Task: estimate the derived from r2SCAN and from the RPA on the volume (on r2SCAN's orbitals) result for Rb3AgO (space group P63/mmc).
Answer: RPA contraction 3.4 %

Q: What does derived from r2SCAN and from the RPA on the volume (on r2SCAN's orbitals) give for Cs2AgSb (space group Cmcm)?
A: The RPA contraction is 4.0 %.